Calculated properties

[r2SCAN on HSE06 geometries] wurtzite GaN (space group P63mc), Si on Ga's site next to a vacancy of Ga, charge +1, spin 3/2, about C1 symmetry, nucleus: Ga with 4 N at 1.92 to 1.98 Å, 5.16 Å from the atom with the most spin (remark: a state with opposed spins is lower; the ground state is unsure): ⁶⁹Ga quadrupole coupling constant = -11.3 MHz, net unpaired spin inside the atomic Voronoi polyhedron = -0.007 electrons
[RPBE-D3//r2SCAN+rVV10] methanol adsorbed on clean InP(110), adsorbed without dissociation, 0.68/nm² (remark: the same calculation in r2SCAN+rVV10 missed its lab check): adsorption energy E_ads (negative = exothermic) = -0.77 eV
[r2SCAN] Ru3Sn7 (space group Im-3m): length of lattice vector a = 9.396 angstrom [experiment: a = 9.35 Å (D8f)]
[r2SCAN] asymmetric 27.8° grain boundary (2 -8 7)/(-10 4 1) (Σ13) in L12 Al3Li: excess volume per area, ΔV/A = 0.36 angstrom, shortest Li–Li interatomic distance = 2.64 angstrom, closest Li-Al approach = 2.56 angstrom, shortest Al–Al interatomic distance = 2.61 angstrom
[scalar-relativistic ωB97M-V] isolated neutral Ge–Xe diatomic system, lowest-lying state found, measured from the free-atom dissociation limit (remark: not checked against measurements): interatomic potential at 0.3 Å = 10213.3 eV, interatomic potential at 0.35 Å = 6919.8 eV, interatomic potential at 0.4 Å = 4855.8 eV, interatomic potential at 0.45 Å = 3416.4 eV, interatomic potential at 0.5 Å = 2470.1 eV, interatomic potential at 0.6 Å = 1396.7 eV
[LAK on r2SCAN geometries] amorphous multicomponent oxide with In, Ga and Zn cations in a mole ratio of 1:1:2, Zn atom (neighbours O at 1.94, 1.96, 2.01 and 2.17 Å; H at 1.83 Å; nearest metal Zn at 2.67 Å; 1.83 Å from the defect) at interstitial H (charge 0; as H on metal; nearest metals Zn at 1.8 Å, Zn at 1.8 Å, Ga at 2.5 Å, Zn at 2.9 Å and Zn at 3.0 Å) (remark: a learned potential made the glass; the structure isn't a minimum in HSE06; this form is never the stable one in HSE06): integrated s spin density within the atom's PAW sphere = -0.012 electrons, p-projected spin density integrated over the atomic PAW sphere = -0.005 electrons, d contribution to the atomic spin moment inside the PAW sphere = 0.067 electrons
[r2SCAN+rVV10] 6-atom Ru cluster on the bare α-MoO3(010) surface, lowest-energy 3D or upright configuration: minimum intra-cluster Ru-Ru bond length = 2.24 angstrom, shortest adsorbate–O(surface) distance = 1.97 angstrom, q_B(cluster) = 2.18 e, net Hirshfeld spin moment of the cluster = 0.0 Bohr magnetons, cluster/support interaction energy with the isolated cluster kept at its adsorbed geometry (positive for attraction) = 8.18 eV
[r2SCAN+rVV10] I-covered Cu(100) at a coverage of 3.9 I atoms/nm², starting from the clean surface, simulation cell with a 1.01 nm² cross-section parallel to the surface (remark: this method missed its lab check on level shifts): Φ = 4.47 eV, work function change relative to the unmodified surface = -0.13 eV
[rev-vdW-DF2//r2SCAN+rVV10] bare Mo(110), MoO2Cl2 adsorbed on a full inhibitor layer of (dimethylamino)trimethylsilane (bound by SiMe3(NMe2) → SiC5H14N* + ½ H2; 2.0 per nm²), 1.54 nm² cell (remark: not checked against measurements): adsorption energy for molecular (undissociated) adsorption, negative if favourable = -1.51 eV
[rev-vdW-DF2] subsurface interstitial B under the Al-terminated θ-CuAl2(001) surface, 1.4 B atoms/nm², most stable site up to 2.15 Å deep (remark: this method missed its lab check on pure metals): E_abs(B) vs. BH3(g) − 3/2 H2(g) (exothermic if < 0) = 0.25 eV, ΔE vs. B(ads) = 0.40 eV
[one-shot HSE06 on r2SCAN+rVV10 orbitals and geometries] free-standing (110) slab of tetragonal (P42/nmc) ZrO2 with 8 cation layers, Miller indices referred to a 3.6 × 3.6 × 5.2 Å cell, clean surface (remark: not checked against measurements; it may have no barrier to the lower form; only metastable; the k-mesh can miss a band edge): electron affinity E_vac − E_C (bulk E_C, avg. of both faces) = 3.06 eV
[PBEsol on HSE06 geometries] 4H-carborundum (space group P6_3mc), H_i–Mg_Si, 4H polytype, charge 0, spin 1/2, on the quasi-cubic site of Si, about C1 symmetry, nucleus: Si with 4 C at 1.85 to 1.89 Å, 1.85 Å from the atom with the most spin, the lower in isotropic coupling's size of 2 such: net unpaired spin inside the atomic Voronoi polyhedron = 0.005 electrons